Calculated properties

KCuH2 (space group I-42d); HSE12+SOC; theoretical E_g 3.80 eV